Computed values

Compound  System  Method  Quadrupole coupling constant CQ(²⁷Al) [MHz]  net spin within the atom's Voronoi cell [electrons]
2H-AlN  Y_Al–Hf_Al center, charge 0, spin 1/2, about C1 symmetry, nucleus: Al with 4 N at 1.85 to 1.92 Å, 3.07 Å from the atom with the most spin  r2SCAN on HSE06 geometries  3.79  0.099
theta-Al2O3  H_i–V_Al center, charge +1, spin 3/2, on the Al site with 4 O at a mean 1.77 Å, about Cs symmetry, nucleus: Al with 6 O at 1.84 to 1.96 Å, part of the defect, 3.49 Å from the atom with the most spin  PBEsol on HSE06 geometries  -6.86  -0.011